First-principles data

Calculations on the [1-210] step (for a miscut toward (10-10)) on the (10-11) surface of hexagonal Ru [No. 194] (average over 8-fold coordinated Ru atoms (cutoff 3.15 Å) on the unreconstructed (40-43) vicinal surface, monolayer-high steps, 18.2 Å wide terraces with closely spaced top two planes, PBEsol minimum-energy edge termination with 8-fold coordinated Ru as its least coordinated atom) with PBEsol yield an outward displacement from the bulk site (normal to the vicinal surface) of -0.11 Å, a mean change in its bond lengths from the bulk of -1.6 % and a centre of its occupied d states (relative to the Fermi level) of -2.63 eV.
Calculations on a kink in the [011]-oriented step on the (100) surface of cubic Ir [No. 225] (non-reconstructed (11 -2 1) vicinal slab, 8.1 Å kink separation, 9.9 Å terrace width, mean for 7-coordinate iridium atoms counting bonds up to 3.25 Å) with PBEsol yield an outward displacement from the bulk site (normal to the vicinal surface) of -0.16 Å, a mean change in its bond lengths from the bulk of -2.5 % and a centre of its occupied d states (relative to the Fermi level) of -2.88 eV.
With r²SCAN, we obtain for a hexagonal GaN(10-10) slab [No. 186] (wurtzite phase, slab thickness 19.3 Å, relaxation in a 1×1 cell, interlayer spacing at the cut 1.84 Å, mixed Ga–N termination on both sides, outermost surface N) an outward displacement from the bulk site of -0.03 Å, a lateral displacement from the bulk site of 0.01 Å, a Bader charge of -1.55 e and a shortest N-Ga distance of 1.812 Å.
Calculations on the step along [1-10] on the (110) surface of RuAl [Pm-3m] (unreconstructed, one layer high, from the vicinal (2 2 -1) surface with terraces 6.0 Å wide, second lowest-energy edge termination in PBEsol at midway chemical potentials, whose least coordinated atom is Ru with 7 neighbours, with 0.5 fewer Al atoms per period than the crystal and its terraces would have, for the Al atom with 11 neighbours within 3.09 Å) with PBEsol yield an outward displacement from the bulk site (normal to the vicinal surface) of -0.02 Å and a mean change in its bond lengths from the bulk of -0.7 %.